DFT results

Nb2CAs MAX phase (P63/mmc), (10-10) surface, ending in As (out of Nb2As) over 2 Nb (out of Nb2As) and 2 C | r2SCAN | work function: 4.30 eV